First-principles data

A Zn atom (bonded to 4 O; 3.96 Å from the defect) at interstitial H (charge -1; as H on metal; nearest metals Ga at 1.6 Å, Zn at 2.0 Å, Ga at 2.8 Å, In at 3.0 Å and Ga at 3.3 Å) in amorphous InGaZnO4 was studied in r2SCAN (remark: not checked against measurements; a learned potential made the glass; usually not the lowest form at this charge; includes a lasting rearrangement of the glass; without the cell's charged background, about 0.2 eV higher per unit of positive charge; with the core hole its sign may differ), where its initial-state zinc 1s core-electron binding energy minus its mean value in the film without defects equals 0.10 eV and its initial-state chemical shift of the Zn 1s XPS binding energy from the same atom's defect-free value equals 0.20 eV. Within r2SCAN, a Zn atom (bonded to 4 O; 3.68 Å from the defect) at an O vacancy holding two H (charge 0; as two H on metals; the missing O was bonded to 1 In and 3 Zn; nearest metals Zn at 1.9 Å, Zn at 2.1 Å, Zn at 2.3 Å, In at 2.6 Å and Zn at 3.1 Å) in amorphous indium gallium zinc oxide with an atomic ratio of In:Ga:Zn = 1:1:4 (remark: not checked against measurements; a learned potential made the glass; with the core hole its sign may differ) is found to have an initial-state zinc 1s core-electron binding energy minus its mean value in the film without defects of 0.12 eV and an initial-state chemical shift of the Zn 1s XPS binding energy from the same atom's defect-free value of 0.06 eV. A Zn atom (bonded to 4 O; 3.16 Å from the defect) at an O vacancy (charge +2; the missing O was bonded to 2 In and 1 Zn; nearest metals In at 2.2 Å, Zn at 2.4 Å, In at 2.4 Å, In at 3.1 Å and Zn at 3.2 Å) in amorphous In-Ga-Zn oxide (In:Ga:Zn = 2:1:1) was studied in r2SCAN (remark: not checked against measurements; a learned potential made the glass; without the cell's charged background, about 0.2 eV higher per unit of positive charge; with the core hole its sign may differ), where its initial-state zinc 1s core-electron binding energy minus its mean value in the film without defects equals 0.52 eV and its initial-state chemical shift of the Zn 1s XPS binding energy from the same atom's defect-free value equals 0.00 eV. A Zn atom (bonded to 5 O; 2.93 Å from the defect) at interstitial H (charge -1; as a hydroxyl; nearest metals Zn at 2.1 Å, In at 2.4 Å, Zn at 2.5 Å, Zn at 2.6 Å and Zn at 2.9 Å) in amorphous indium gallium zinc oxide with an atomic ratio of In:Ga:Zn = 5:1:6 was studied in r2SCAN (remark: not checked against measurements; a learned potential made the glass; the structure isn't a minimum in HSE06; it may ionize in a larger cell; metals trap two of the electrons, and in HSE06 such forms are almost never as stable as charge +1; includes a lasting rearrangement of the glass; without the cell's charged background, about 0.2 eV higher per unit of positive charge; with the core hole its sign may differ), where its initial-state zinc 1s core-electron binding energy minus its mean value in the film without defects equals 0.16 eV and its initial-state chemical shift of the Zn 1s XPS binding energy from the same atom's defect-free value equals 0.15 eV. Within r2SCAN, a Zn atom (bonded to 4 O; 2.31 Å from the defect) at an O vacancy holding two H (charge +2; as one H on metal and a hydroxyl; the missing O was bonded to 3 In and 1 Zn; nearest metals Zn at 1.9 Å, In at 2.0 Å, In at 2.3 Å, In at 2.9 Å and Zn at 3.7 Å) in amorphous In-Ga-Zn oxide (In:Ga:Zn = 1:1:2) (remark: not checked against measurements; a learned potential made the glass; without the cell's charged background, about 0.2 eV higher per unit of positive charge; with the core hole its sign may differ) is found to have an initial-state zinc 1s core-electron binding energy minus its mean value in the film without defects of 0.15 eV and an initial-state chemical shift of the Zn 1s XPS binding energy from the same atom's defect-free value of 0.03 eV. Within r2SCAN, a Zn atom (bonded to 4 O; 2.03 Å from the defect) at an O vacancy (charge 0; the missing O was bonded to 1 In, 1 Ga and 1 Zn; nearest metals Ga at 1.4 Å, Zn at 2.0 Å, In at 2.0 Å, In at 3.3 Å and Zn at 3.4 Å) in amorphous indium gallium zinc oxide with an atomic ratio of In:Ga:Zn = 2:3:1 (remark: not checked against measurements; a learned potential made the glass; with the core hole its sign may differ) is found to have an initial-state zinc 1s core-electron binding energy minus its mean value in the film without defects of -0.18 eV and an initial-state chemical shift of the Zn 1s XPS binding energy from the same atom's defect-free value of -0.02 eV. Within r2SCAN, a Zn atom (bonded to 3 O; to 4 O without the defect; 2.52 Å from the defect) at an O vacancy (charge +2; the missing O was bonded to 4 Zn; nearest metals Zn at 2.4 Å, Zn at 2.5 Å, Zn at 2.6 Å, Zn at 2.6 Å and Zn at 3.3 Å) in amorphous ternary oxide containing indium and zinc in a mole ratio of 1 to 3 (remark: not checked against measurements; a learned potential made the glass; includes a lasting rearrangement of the glass; without the cell's charged background, about 0.2 eV higher per unit of positive charge; with the core hole its sign may differ) is found to have an initial-state zinc 1s core-electron binding energy minus its mean value in the film without defects of 0.53 eV and an initial-state chemical shift of the Zn 1s XPS binding energy from the same atom's defect-free value of 0.67 eV. A Zn atom (bonded to 4 O; 2.64 Å from the defect) at interstitial H (charge -1; as a hydroxyl; nearest metals Zn at 2.5 Å, Zn at 2.5 Å, In at 2.5 Å, Zn at 2.6 Å and Zn at 2.8 Å) in amorphous ternary oxide containing indium and zinc in a mole ratio of 1 to 2 was studied in r2SCAN (remark: not checked against measurements; a learned potential made the glass; metals trap two of the electrons, and in HSE06 such forms are almost never as stable as charge +1; without the cell's charged background, about 0.2 eV higher per unit of positive charge; with the core hole its sign may differ), where its initial-state zinc 1s core-electron binding energy minus its mean value in the film without defects equals -0.04 eV and its initial-state chemical shift of the Zn 1s XPS binding energy from the same atom's defect-free value equals 0.18 eV.